Calculations on H_i in a-In-Hf-Zn-O (In:Hf:Zn = 3:1:2) (realization no. 6 of the 145-atom cell) with r2SCAN + transition-state theory (remark: a learned potential made the glass; the activation energy is too high, to judge by measurements on In-Ga-Zn oxides; corrected for the glass's own relaxation) yield a common logarithm of the defect's diffusion coefficient in cm² s⁻¹, charge state +1, 100 °C of -23.2, a common logarithm of the defect's diffusion coefficient in cm² s⁻¹, charge state +1, 200 °C of -18.4, a common logarithm of the defect's diffusion coefficient in cm² s⁻¹, charge state +1, 300 °C of -15.4 and a common logarithm of the defect's diffusion coefficient in cm² s⁻¹, charge state +1, 400 °C of -13.2.

With PBEsol on r2SCAN geometries, we obtain for vacancy-assisted Ir migration in titanium monocarbide (TiC) (space group Fm-3m) (replacing titanium, with a titanium-site vacancy as its partner) (remark: the same calculation in r2SCAN missed its lab check) an activation energy of diffusion at a fixed vacancy concentration of 6.23 eV.

Calculations on Be on B's site next to C on N's site in BN (space group F-43m) (charge -1, spin 1/2, about C3v symmetry, nucleus: N with 4 B at 1.55 to 1.59 Å, 2.45 Å from the atom with the most spin, mean of 3 alike) with HSE06 yield a smallest-magnitude principal value of the ¹⁴N hyperfine tensor of 8.47 MHz, a ¹⁴N A-tensor eigenvalue of intermediate magnitude of 8.53 MHz, a largest-magnitude principal value of the ¹⁴N hyperfine tensor of 16.8 MHz and a core spin-polarisation contribution to the ¹⁴N Fermi contact term of -2.48 MHz.

With optB88-vdW//rev-vdW-DF2, we obtain for the reaction SiI3OCH(CH3)2* → SiI2OCH(CH3)2* + I* on Si/Ti-terminated Ti5Si3(0001) (remark: not checked against measurements; the program warned about an electronic state; an adsorbate has partly split) a ΔE of reaction with adsorbates at infinite separation of -2.29 eV.

With r2SCAN+rVV10, we obtain for the reaction Sb(CH3)3(g) → Sb(CH3)2* + CH3* (dissociative adsorption) at the two atoms of one dimer (bare Si and bare Si) on otherwise hydrogen-terminated Si(001)-2×1 surface (lateral cell size 2.36 nm²) a TS bond length of the new Sb-Si bond of 3.20 Å, a TS bond length of the new C-Si bond of 2.15 Å and a saddle-point distance R(Sb···C) of the bond broken in the reaction of 2.43 Å.

With HSE06 on r2SCAN geometries, we obtain for one extra Ni atom in phosphosilicate glass whose P:Si atomic ratio is 1:8 (for q = 0, averaged over cells with only the lowest-energy site of each counted) (remark: not checked against measurements; the glass is a bond-switching model) a solution energy relative to an isolated Ni atom of -1.49 eV.

With optB86b-vdW, we obtain for a bilayer of H-WSTe (S-W-Te from the bottom) in AbA CbC stacking (registry given bottom first, anions in caps) (remark: not checked against measurements) an E_VBM − E_vac (top side) of -3.361 eV and an E_CBM − E_vac (top side) of -3.210 eV.

Calculations on the reaction Al(C2H5)(acac)* → Al(acac)* + C2H5* on Al/Cu-terminated η2-CuAl(001) (axes b < c < a) (acac: acetylacetonate) with harmonic transition-state theory on rev-vdW-DF2 (remark: this method missed its lab check on barriers; the barrier may be too low, as DFT didn't follow the whole path; a much lower path may exist) yield a log10 k_fwd (s⁻¹) at 200 °C of -3.8, a log10 k_fwd (s⁻¹) at 300 °C of -0.6, a log10 k_fwd (s⁻¹) at 400 °C of 1.6 and a log10 of the backward rate constant in site⁻¹ s⁻¹ at 300 °C and unit coverages of 3.3.

With G0W0@ωB97X-D3(BJ)//ωB97X-D3(BJ), we obtain for gaseous CoEt(CO)3 (name: tricarbonyl(ethyl)cobalt) (remark: not checked against measurements) a binding energy of the occupied level numbered 7 from the HOMO, degenerate sets counted once of 13.9 eV, a binding energy of the occupied level numbered 8 from the HOMO, degenerate sets counted once of 14.7 eV, a binding energy of the occupied level numbered 9 from the HOMO, degenerate sets counted once of 14.9 eV, a binding energy of the occupied level numbered 10 from the HOMO, degenerate sets counted once of 15.6 eV, a binding energy of the occupied level numbered 11 from the HOMO, degenerate sets counted once of 15.6 eV and a binding energy of the occupied level numbered 12 from the HOMO, degenerate sets counted once of 16.1 eV.

Calculations on the reaction AlH3(N(CH3)3)* → AlH2(N(CH3)3)* + H* on Rh(111) precovered with 1.3 hfac per nm² (1.57 nm² cell, hfac: hexafluoroacetylacetonate) with harmonic transition-state theory on rev-vdW-DF2 (remark: this method missed its lab check on clean surfaces' barriers; may be too fast, as any rise to the separated fragments isn't counted) yield a log₁₀ of the reaction probability per gas-surface collision at 300 °C, without blocking by the layer of 0.0.

With HSE06 on r2SCAN geometries, we obtain for tellurium-doped R3m InGaZnO4 with a dopant concentration of 1.4×10²¹ cm⁻³ (11.1% of the indium sites) (crystalline, Ga and Zn in distinct layers, ordered neutral dopants, lattice constants fixed at pristine r2SCAN values, dopant site symmetry m, SOC neglected) (remark: not checked against measurements; another form is close in energy, and other methods may prefer it) a doped-to-undoped band velocity ratio at the Fermi surface, corrected for supercell band folding of 0.93, a Fermi-surface spectral weight of the unfolded band of 86 %, a Te character of the band at the Fermi surface of 4.7 % and a fraction of the band on the replaced host atom prior to doping, at the Fermi surface of 2.9 %.

With harmonic transition-state theory on rev-vdW-DF2, we obtain for the reaction Ni(CH2CHCH2)(Cp)* → Ni(CH2CHCH2)* + (Cp)* on Ni-terminated δ-Ni2Si(100) (axes b < a < c) precovered with 13.4 Si per nm² (1.05 nm² cell) (remark: this method missed its lab check on clean surfaces' barriers; DFT didn't follow the whole path; may be too fast, as any rise to the separated fragments isn't counted) a log10 γ at 300 °C, γ = reaction probability per gas-surface collision of 0.0.

Calculations on the reaction La-O + NH3 → La-NH2 + H-O of one molecule with one La-O bond in La2Hf2O7 in the amorphous state (one 2.41 Å site chosen for low transition-state and product energies, attacked La having 6 O nearest neighbours, leaving O having 1 Hf and 2 La, at angles of 86° and 117° to the bond) with r2SCAN+rVV10 (remark: barely checked against measurements; a learned potential made the glass; other bonds change too; probably about 0.2 eV too low, to judge by coupled cluster on molecules; the search is unsure in glasses with a metal; the energy may include a settling of the glass) yield an energy of the transition state with respect to the separated reactants (free molecule and glass) of 0.03 eV.

With PBEsol, we obtain for the band of the skeletal bend at C bonded to three C and Ru (mixed with the C-C stretch of CH2 bonded to two C; skeletal bend at CH bonded to two C and Ru; the lower in wavenumber of 2 such; one mode per cell) at the reacting site after the step Ru(EtCp)2 → C14H17Ru* + H* (Ru(EtCp)2 dissociates at a C-H bond of an ethyl's CH3) on pristine Ir(111) (A_cell = 1.0 nm²) (remark: not checked against measurements; the product may have lower forms) an IR band intensity per simulation cell (electric field along the surface normal) of 0.0 km/mol.

Calculations on an extra Bi atom in porous organosilicate glass (SiCOH) with two methyl groups to three Si (average of the lowest-energy sites of the cells) with r2SCAN+rVV10 on r2SCAN geometries (remark: not checked against measurements; the glass is a bond-switching model) yield a trap level Et − Ev (2+/+) of 0.82 eV, a trap level Et − Ev (+/0) of 2.46 eV and a trap level Et − Ev (0/-) of 5.00 eV.

With r2SCAN on HSE06 geometries, we obtain for Hf on Si's site next to O on N's site in β-Si3N4 (space group P63/m) (charge 0, spin 1/2, on the N site with 3 Si at a mean 1.73 Å, about Cs symmetry, nucleus: O with 2 Si at 1.70 Å and 1 Hf at 2.08 Å, part of the defect, 2.08 Å from the atom with the most spin) (remark: this charge is never the stable one; in a test radical the isotropic part was over 25% off the all-electron value) an isotropic ¹⁷O HFCC of 0.05 MHz and an anisotropic part b of the ¹⁷O hyperfine interaction (A∥ = a_iso + 2b) of -2.04 MHz.